First-principles data

C2SiZr3 (P63/mmc, No. 194) by HSE06 => DOS within ~0.4 eV of EF 0.242 states/eV per atom
AlCuW (P4/nmm, No. 129) by BEEF-vdW => DOS within ~0.4 eV of EF 0.429 states/eV per atom
ordered Ta0.5Nb0.5Ni2Al3 (I4/mmm, No. 139) by PBEsol => DOS within ~0.4 eV of EF 0.425 states/eV per atom, polycrystalline shear modulus in the Voigt-Reuss-Hill approximation 82.65 GPa, VRH Young's modulus 213.2 GPa, single-crystal elastic constant C11 267.2 GPa, single-crystal elastic constant C12 105.8 GPa, single-crystal elastic constant C13 142.0 GPa
Cr3PtN (Pm-3m) by rev-vdW-DF2 => DOS within ~0.4 eV of EF 1.282 states/eV per atom
MgTi2 (C2/m, No. 12) by AM05 (remark: doubtful: the average over energy may be far from the value at the Fermi level itself, and can even change the other way) => DOS within ~0.4 eV of EF 0.753 states/eV per atom
CoIr4 (I4/m, No. 87) by PBEsol+SOC => DOS within ~0.4 eV of EF 1.146 states/eV per atom, highest spin magnetic moment among all atomic sites 1.254 Bohr magnetons, magnitude of the largest atomic orbital magnetic moment 0.058 Bohr magnetons
Y6AlGaN2 (Fm-3m) by r2SCAN+rVV10 => DOS within ~0.4 eV of EF 0.372 states/eV per atom, ΔH_mix relative to Y3GaN (Pm-3m) and Y3AlN (Pm-3m) 0.255 meV per atom
InN3Zr2 (C2/m, No. 12) by PBEsol => DOS within ~0.4 eV of EF 0.214 states/eV per atom, maximum phonon frequency at Γ (simulation cell) 558.9 cm-1